When a Si-on-Ga substitution in Sr5Ga2Bi (Fmmm, no. 69) (sublattice concentration 1/8) is calculated with r2SCAN meta-GGA (remark: doubtful: it includes the strain energy of another functional's geometry), the substitution energy is -0.36 eV.
When the (010) surface of InBiO4 (Cmmm) (10.6 Å film) is calculated with HISS, the CBM depth below vacuum is 7.26 eV.
We ran DFT-LDA on the Sc3Zr2N4 (10-11) surface (R-3m, no. 166) (11.0-Å-thick slab) and found that its work function Φ is 3.80 eV.
When the (001) surface of Ir2NiGe4 (C2/m) (11.1 Å film) is calculated with r²SCAN+rVV10, the DOS near EF (about ±0.2 eV) is 0.471 states/eV per atom.
We ran HSE12 on Ru substituting for Fe (site 3 of 3) in MnFe3B4 (Pmm2) (1 in 12) and found that its DOS near EF (about ±0.4 eV) is 0.185 states/eV per atom, its spin polarisation near the Fermi level is -27.56 %, its cell spin magnetic moment is 37.46 μ_B and its maximum local spin moment is 3.079 μ_B.
When In3GaAl4As8 (Cm) is calculated with r2SCAN meta-GGA, the theoretical largest eigenvalue gap in the neighborhood of the Fermi level is 1.143 eV and the theoretical energy gap between occupied and unoccupied states is 1.143 eV.
When Ta7Ag (Im-3m) is calculated with GGA-PBEsol, the K0 is 203 GPa.
We ran GGA-PBEsol on a neutral Ti antisite on the Na site in Na2Ti6O13 (C2/m, no. 12) (42-atom supercell) and found that its theoretical largest eigenvalue gap in the neighborhood of the Fermi level is 2.526 eV and its theoretical energy gap between occupied and unoccupied states is 0.000 eV. As measured, undoped Na2Ti6O13 (C2/m) has a band gap of 3.5 eV (powder).